{"formula": "Cd₃STe₂", "sg": "P3m1, No. 156", "case": "neutral missing S atom (site 1 of 2), 48-site supercell", "xc": "HSE06", "calculated largest E_g near the Fermi energy [eV]": 1.287, "calculated gap between the highest occupied and lowest unoccupied levels [eV]": 1.287}
{"formula": "CaAgSeCl", "sg": "R-3m", "case": "Cd substituting for Ag, 1 in 8", "xc": "r2SCAN+D3(BJ)", "remark": "doubtful: the moment doesn't fit the electron count, so bands are partly filled on this k-mesh", "calculated largest E_g near the Fermi energy [eV]": 1.569, "calculated gap between the highest occupied and lowest unoccupied levels [eV]": 0.000}
{"formula": "Cs₂SrF₄", "sg": "I4/mmm, No. 139", "case": "Tl-on-Cs substitution, site fraction 1/10", "xc": "MN12-SX", "calculated largest E_g near the Fermi energy [eV]": 5.971, "calculated gap between the highest occupied and lowest unoccupied levels [eV]": 5.971}
{"formula": "In₂Al₆AsSb₇", "sg": "P3m1, No. 156", "xc": "HSE06", "calculated largest E_g near the Fermi energy [eV]": 0.606, "calculated gap between the highest occupied and lowest unoccupied levels [eV]": 0.606}